| formula | system | functional | remark | result |
|---|---|---|---|---|
| amorphous Ga-Zn-O with Ga:Zn = 1:1 | O atom (bonded to 3 Zn; 3.20 Å from the defect) at an O vacancy (charge 0; the missing O was bonded to 1 Ga and 3 Zn; nearest metals Zn at 1.5 Å, Ga at 1.7 Å, Zn at 1.8 Å, Zn at 2.5 Å and Ga at 3.3 Å) | HSE06 on r2SCAN geometries | such values missed their lab check; a learned potential made the glass | ¹⁷O quadrupole coupling constant (C_Q) 4.71 MHz |
| amorphous In-Ga-Zn oxide (In:Ga:Zn = 10:1:1) | O atom (bonded to 4 In; 2.79 Å from the defect) at interstitial H (charge -1; as H on metal; nearest metals In at 1.8 Å, In at 2.1 Å, In at 2.9 Å, In at 2.9 Å and In at 3.2 Å) | r2SCAN | not checked against measurements; a learned potential made the glass; usually not the lowest form at this charge; without the cell's charged background, about 0.2 eV higher per unit of positive charge; with the core hole its sign may differ | initial-state O 1s core-level binding energy shift relative to the O average in the defect-free film 0.13 eV; ΔEB(O 1s, initial state) with respect to the same site in the defect-free cell 0.24 eV |